Task: estimate the HSE06 hybrid DFT result for N-site P (P<sub>N</sub>) in tetragonal Th<sub>2</sub>NBiO (I-4m2) (1 in 5).
Answer: calculated widest band gap in the vicinity of the Fermi level 0.803 eV and calculated ε(lowest unoccupied) − ε(highest occupied) 0.803 eV

Task: estimate the HSE06 hybrid DFT result for orthorhombic lanthanum gallate.
Answer: calculated widest band gap in the vicinity of the Fermi level 5.426 eV and calculated ε(lowest unoccupied) − ε(highest occupied) 5.426 eV
Experiment gives it a band gap of 4.4 eV (orthorhombic perovskite).

Q: What does RS-DDH give for rhombohedral ScBiSb<sub>2</sub>Te<sub>6</sub> (R3m)?
A: The calculated widest band gap in the vicinity of the Fermi level is 0.686 eV and the calculated ε(lowest unoccupied) − ε(highest occupied) is 0.686 eV.

Q: What does r2SCAN0 give for Si-site Mg (Mg<sub>Si</sub>) in orthorhombic beryllium silicon nitride (Pna2<sub>1</sub>) (1 in 16)?
A: The calculated widest band gap in the vicinity of the Fermi level is 5.223 eV, the calculated ε(lowest unoccupied) − ε(highest occupied) is 1.145 eV, the total magnetization of the cell is 2 μB and the highest spin moment of any atom is 0.523 μB.

Q: What does HSE06 hybrid DFT give for Pt substituting for Bi in rhombohedral BiAlO3 (R3c) (1 in 8)?
A: The calculated widest band gap in the vicinity of the Fermi level is 2.580 eV, the calculated ε(lowest unoccupied) − ε(highest occupied) is 2.580 eV, the total magnetization of the cell is 1 μB and the highest spin moment of any atom is 0.502 μB.

Task: estimate the HSE06 hybrid DFT result for a neutral missing Al atom (V<sub>Al</sub>) (site 4 of 7) in rhombohedral Al<sub>7</sub>P<sub>2</sub>As<sub>3</sub>Sb<sub>2</sub> (R3m) (56-atom cell) (remark: doubtful: the moment doesn't fit the electron count, so bands are partly filled on this k-mesh).
Answer: calculated widest band gap in the vicinity of the Fermi level 0.537 eV, calculated ε(lowest unoccupied) − ε(highest occupied) 0.000 eV, total magnetization of the cell 2.249 μB and highest spin moment of any atom 0.304 μB

Task: estimate the B3LYP result for monoclinic LiBaBO<sub>3</sub> (P2<sub>1</sub>/c).
Answer: calculated widest band gap in the vicinity of the Fermi level 6.390 eV and calculated ε(lowest unoccupied) − ε(highest occupied) 6.390 eV

Q: What does TPSS give for ferroelectric orthorhombic zirconia?
A: The calculated widest band gap in the vicinity of the Fermi level is 3.992 eV and the calculated ε(lowest unoccupied) − ε(highest occupied) is 3.992 eV.
Measurements on ZrO2 (phase not stated) find a band gap of 5.7 eV (approximate).

Q: What does PBEsol0 give for Cd substituting for Hg in Ag2HgSnSe4 (Pmn21) (1 in 4)?
A: The calculated widest band gap in the vicinity of the Fermi level is 1.023 eV and the calculated ε(lowest unoccupied) − ε(highest occupied) is 1.023 eV.

Q: What does GAM give for rhombohedral CdAlSbTe (R3m)?
A: The calculated widest band gap in the vicinity of the Fermi level is 0.525 eV and the calculated ε(lowest unoccupied) − ε(highest occupied) is 0.525 eV.

Task: estimate the HSE06 hybrid DFT result for Te-site I (I<sub>Te</sub>) (next to 2 Cd, 1 Hg and 1 Zn) in orthorhombic Cd<sub>2</sub>HgZnTe<sub>4</sub> (Pmm2) (1 in 16).
Answer: calculated widest band gap in the vicinity of the Fermi level 1.046 eV and calculated ε(lowest unoccupied) − ε(highest occupied) 0.000 eV

Task: estimate the DSH result for SrMg5P4 (P-3m1).
Answer: calculated widest band gap in the vicinity of the Fermi level 2.079 eV and calculated ε(lowest unoccupied) − ε(highest occupied) 2.079 eV